Simulation summary

## amorphous In-Ga-Zn oxide (In:Ga:Zn = 3:1:1), O atom (bonded to 3 In; to 4 In without the defect; 1.47 Å from the defect) at an O vacancy (charge +2; the missing O was bonded to 4 In; nearest metals In at 2.2 Å, In at 2.5 Å, In at 2.6 Å, In at 2.7 Å and In at 3.1 Å)
LAK on r2SCAN geometries results
remark: such values missed their lab check; a learned potential made the glass
electric quadrupole coupling constant C_Q of the O-17 nucleus: -2.20 MHz

## diffusion of the pair of substitutional S and a vacancy on Si sites along the coincidence interface of tetragonal WSi2(110) with Si-terminated 3C-SiC(111), 4:9 surface unit cells, twist angle 0.2°, in-plane strain in SiC of -1.7% and -2.5%
r²SCAN results
remark: this method missed its lab check; an idealized interface
E_m along [-111]: 2.23 eV
E_a for in-plane migration perpendicular to [-111]: 2.23 eV
migration barrier along the easiest direction, referenced to bulk: 0.95 eV
migration barrier in the easiest direction minus the bulk's, plus the segregation energy: -0.62 eV

## AlSb (No. 216), Cu interstitial, [defect] = 1×10²⁰ cm⁻³, q = +1, ignoring scattering from mobile carriers
r2SCAN + T-matrix and Boltzmann transport results
remark: this method missed its lab check on dopants that give free carriers; the defect's scattering is probably a little low
phonon thermal conductivity k_ph at room temperature for a Casimir length of 20 nm: 4.70 W/(m·K)
phonon thermal conductivity k_ph at room temperature for a Casimir length of 100 nm: 10.2 W/(m·K)
phonon thermal conductivity k_ph at room temperature for a Casimir length of 1000 nm: 19.4 W/(m·K)

## reconstructed β-Si3N4(0001) without any termination, one impact of a neutral 25 eV Cl atom, perpendicular incidence, aimed at a spot 0.1 Å from the uppermost Si, trajectory missing an Si 0.6 Å below the top by 0.10 Å and an N at the top by 1.66 Å, substrate temperature 0 K
RPBE on r2SCAN geometries results
remark: not checked against measurements; one trajectory, not a mean
ΔE_lasting = E(relaxed slab with Cl) + E(whatever left it, at rest) − E(untouched slab) − E(free Cl): -0.70 eV

## Si–Br bond cleavage by F⁻ in Si(SiH3)3–Br (a cluster model of halogen-etched silicon) in aqueous solution, plus 2 explicit H2O, etchant conc. 1 M, proceeding associatively
ωB97M-V/SMD//B3LYP-D4 results
remark: this method missed its lab check
ΔG_RC relative to isolated reactants (T = 25 °C): 26.1 kJ mol⁻¹
Gibbs free energy change for forming the intermediate adduct from the separated reactants at 25 °C: -52.1 kJ mol⁻¹
ΔG_PC relative to isolated reactants (T = 25 °C): -60.2 kJ mol⁻¹

## gaseous MoPhCl5, name: pentachloro(phenyl)molybdenum
G0W0@ωB97X-D3(BJ)//ωB97X-D3(BJ) results
remark: not checked against measurements
binding energy of occupied level 13, counted from the highest, with levels of like energy grouped: 14.1 eV
binding energy of occupied level 14, counted from the highest, with levels of like energy grouped: 14.3 eV
binding energy of occupied level 15, counted from the highest, with levels of like energy grouped: 14.5 eV
binding energy of occupied level 16, counted from the highest, with levels of like energy grouped: 14.9 eV
binding energy of occupied level 17, counted from the highest, with levels of like energy grouped: 15.8 eV
binding energy of occupied level 18, counted from the highest, with levels of like energy grouped: 17.6 eV

## volume self-diffusion in tungsten
r²SCAN results
remark: this method missed its lab check
energy of formation of a W vacancy: 3.56 eV
SIA formation energy of W: 11.03 eV

## CH3CH2I(ads) → CH2CH2I(ads) + H(ads) on Mo(110) at a (CH3)3CN precoverage of 2.9 nm⁻², in-plane cell area 1.75 nm²
harmonic transition-state theory on r2SCAN+rVV10//rev-vdW-DF2 results
remark: the same calculation in rev-vdW-DF2 missed its lab check on clean surfaces' barriers; the barrier may be too high, as the path starts above the reactants' lowest state; the path may rise further; any barrier to entering the layer is left out; only an estimate, as no saddle converged; further bonds break past the saddle
decadic logarithm of the reactive sticking coefficient at 300 °C in the absence of blocking by the layer: -0.7